alpha-quartz SiO₂, Sn on the Si site next to Cu at an interstitial site, net charge +1 e | DFT (r2SCAN) | atoms-in-molecules (AIM) charge of one oxygen atom 1.2 Å from the defect's center: -1.43 e | atoms-in-molecules (AIM) charge of one oxygen atom 1.7 Å from the defect's center: -1.44 e | atoms-in-molecules (AIM) charge of one silicon atom 2.8 Å from the defect's center: 3.25 e | atoms-in-molecules (AIM) charge of one oxygen atom 2.8 Å from the defect's center: -1.42 e | atoms-in-molecules (AIM) charge of one silicon atom 3.0 Å from the defect's center: 3.25 e | atoms-in-molecules (AIM) charge of one oxygen atom 3.1 Å from the defect's center: -1.41 e
monoclinic HfO₂ [P2₁/c], Al on the Hf site next to H at an interstitial site, charge 0, atom: O with 1 H at 0.98 Å, 1 Al at 2.18 Å and 2 Hf at 2.26 to 2.28 Å, 1.0 Å from the defect | DFT (r2SCAN) | ground-state Bader charge of O: -1.40 e | O Bader charge variation ΔQ with respect to the perfect lattice: -0.11 e
corundum (Al₂O₃), La on the Al site next to H at an interstitial site, charge -1, atom: O with 3 Al at 1.74 to 1.91 Å, 1 La at 2.16 Å and 1 O at 2.27 Å, 2.0 Å from the defect | DFT (r2SCAN) | ground-state Bader charge of O: -1.59 e | O Bader charge variation ΔQ with respect to the perfect lattice: 0.08 e